DFT results

At the PBEsol+SOC level, MnHfBr6 in R-3 shows a largest spin moment on one atom of 4.379 μB and a largest orbital moment on one atom, in size of 0.012 μB.

At the HSE06 hybrid DFT level, CuPtF6 in R-3 (+2% uniaxial strain along [0001]) shows a largest spin moment on one atom of 0.873 μB.

At the GGA-PBEsol level, Mn3Pb in P63/mmc shows a largest spin moment on one atom of 1.577 μB.

According to r2SCAN meta-GGA, CoGa2Se4 in I-42m has a largest spin moment on one atom of 2.384 μB.